Computed values

* tetragonal Al3 Nb1 Rh2 in #123: PET-MAD-S 1.6 (machine-learned potential) G_VRH 89.49 GPa, E_Hill 227.7 GPa, C11 289.4 GPa, C12 89.54 GPa, C13 122.1 GPa, C33 253.7 GPa
* rhombohedral Bi2 Cd1 O6 Pb1 in #146: ωB97X calculated lowest direct bandgap 7.767 eV
* rhombohedral C2 Hf1 Ta1 in #160: SevenNet-0 (machine-learned potential) (remark: without LO-TO splitting) highest Γ-point phonon frequency 660 1/cm
* monoclinic Ag2 Pb1 S2 Se2 Sn1 in #5: DFT-PBEsol volume 24.7 Å³ per atom
* rhombohedral Fe1 Na1 O6 Pb2 in #146: DFT (r2SCAN) volume 13.0 Å³ per atom
* triclinic Al4 As1 P7 Sr6 in #1: DFT-PBEsol heat of formation -1.01 eV/atom
* orthorhombic Au2 Zn1 in #36: r2SCAN-L (remark: doubtful: it includes the strain energy of another functional's geometry) heat of formation -0.12 eV/atom
* LaYO2 in R-3m: SevenNet-0+D3(BJ) (machine-learned potential) volume 20.5 Å³ per atom
* tetragonal As1 Ca2 P1 Sn2 in #99: HSE03 calculated E_gap 0.00 eV
* SnGe4S2Se3 in R3m: PET-OMat-S (machine-learned potential) C44 27.38 GPa, Poisson's ratio from the Hill-averaged bulk and shear moduli 0.258, longitudinal sound velocity vl (polycrystalline) 3.495 km s⁻¹, transverse elastic wave velocity in the polycrystal 1.997 km s⁻¹, ΘD (elastic) 230.0 K
* A15 V3Ir in Pm-3n: DFT (r2SCAN) min. optical phonon freq. at Γ (imag. as negative) 139.0 1/cm
* cubic Co4 Ir1 Nb1 in #216: SOGGA net magnetic moment μ 0.90 μB/atom